Calculated properties

alpha-quartz silicon(IV) oxide, defect pair of the F interstitial and the H interstitial (Fᵢ–Hᵢ), charge +1, spin 1/2, about C1 symmetry, nucleus: O with 2 Si at 1.60 to 1.63 Å, 2.45 Å from the atom with the most spin / HSE (remark: HSE06, which gave the structure, may spread the hole too far) / p contribution to the site's PAW-sphere spin magnetisation 0.058 electrons
bcc Mo(110) / about 7 Å of melt-quenched MoO2 / bcc W(110) junction, the lowest in energy of 3 small samples, listed from the bottom up, strained by up to 0.3%, close-packed rows parallel / r2SCAN + Landauer transport (remark: this method missed its lab check on sharp joins of pure metals; a learned potential made the glass; the film has reacted with the leads) / AR_↑ 28.0 fΩ m² / spin-resolved specific resistance (spin down) 20.2 fΩ m²
Ir_W substitutional defect in amorphous W₂N, unweighted average over sites / r²SCAN (remark: not checked against measurements; a learned potential made the glass) / site-substitution energy against elemental bulk Ir and W -0.57 eV
H_i defect in amorphous In-Zn oxide, cation ratio In:Zn = 5:1, averaged across samples / HSE06 + transition-state theory with r2SCAN prefactors (remark: a learned potential made the glass; the activation energy is too high, to judge by measurements) / log10 diffusion coefficient (cm²/s) of the defect with charge +1 at T = 100 °C -17.3 / log10 diffusion coefficient (cm²/s) of the defect with charge +1 at T = 200 °C -14.0 / log10 diffusion coefficient (cm²/s) of the defect with charge +1 at T = 300 °C -11.8 / log10 diffusion coefficient (cm²/s) of the defect with charge +1 at T = 400 °C -10.3
K-for-Ba substitution at the (100) 180° domain wall of tetragonal BaTiO₃, pseudomorphic to SrTiO₃, q = -1, defect coordinates (0, 0, 0) referred to the non-polar parent structure, defect coverage of one per 65 Å² of wall, planar wall displacement / LDA on r2SCAN+rVV10 geometries (remark: not checked against measurements; uncorrected for its images' field, which can attract the wall; may not be converged with the cell's length) / energy barrier for the domain wall to step through the defect in the easier direction 0.396 eV / activation energy for the domain wall to step through the defect (harder direction) 0.400 eV / largest overall uphill energy for the domain wall to get past the defect, easier of the two directions 0.400 eV / overall migration barrier of the domain wall past the defect in the harder direction 0.400 eV
4H-carborundum (P6₃mc, hexagonal), Hf at the C position (HfC), polytype 4H, h site of the C sublattice, uncharged, Hf relaxed off-center like a vacancy-adjacent interstitial, mean over directions / r2SCAN + T-matrix and Boltzmann transport (remark: this method missed its lab check) / κ_lat(300 K) at a defect concentration of 1×10¹⁷ cm⁻³ 424 W/m·K / κ_ph (T = 300 K, n_def = 1 × 10¹⁸ cm⁻³) 389 W/m·K / lattice thermal conductivity (LTC) with 1 × 10^19 defects/cm^3 at T = 300 K 262 W/m·K / lattice thermal conductivity (LTC) with 1 × 10^20 defects/cm^3 at T = 300 K 98.4 W/m·K
Si_3≡C• defect near the interface of SiO₂ on the polar faces of 4H-SiC, 0.8 Å into the 4H-SiC from interface 2, the C face, (000-1), of 4H-SiC against SiO2, total charge 0, reaction: C-H + H2O → C-OH + H2 / RPBE (remark: one path at one site in one model; not checked against measurements) / barrier height for the reverse reaction 3.69 eV
YPd (Cmcm) / LAK (remark: not checked against measurements) / specific Sharvin conductance, (111) plane 0.672 ×10¹⁵ S/m² / average Sharvin conductance per unit area over all plane orientations 0.604 ×10¹⁵ S/m²
near-interfacial V_O with a neighboring 2 O → 2 N substitution in the a-SiO₂/a-InGaZnO₄ stack (model 2), at a depth of 1.3 Å in amorphous InGaZnO₄ from interface 2 / r²SCAN (remark: one site in one model; a lower structure may be missing; not checked against measurements) / energy of the passivating reaction with atom exchange against N₂ and O₂ molecules (negative when exothermic), Fermi level mid-gap in amorphous InGaZnO₄ 8.13 eV
gaseous Ta(CH2Ph)Cl4, name: (benzyl)tetrachlorotantalum / ωB97M-V//ωB97X-D3(BJ) (remark: not checked against measurements) / ionization energy without geometry relaxation 8.89 eV / AIE 8.23 eV / EA (vertical) 2.07 eV / adiabatic electron affinity E_ea 2.37 eV / vertical detachment energy (VDE) of the anion 2.59 eV
monoclinic P21/c ZrO₂ with 6.25% cation-site Sc doping and 1.56% of O sites vacant for charge compensation, epitaxially strained to the (001) plane of the polar phase at -3% biaxial strain, in its own lowest-energy orientation, single Zr₃₀Sc₂O₆₃ SQS / r2SCAN+rVV10 / mean Bader charge on Sc atoms 2.10 e / mean Bader charge on Zr atoms 2.67 e / mean Bader charge on O atoms -1.34 e
ZrCo₃B₂ (R3̄m, rhombohedral), structure optimized with r2SCAN / r2SCAN + SOC / average Fermi velocity 3.52 ×10⁵ m/s